Crystal; Space group; Case; Theory; Calculated VBM–CBM gap [eV]
(11-20) AuGaTe2 surface; P3m1; 6.6 Å film; LDA; 0.36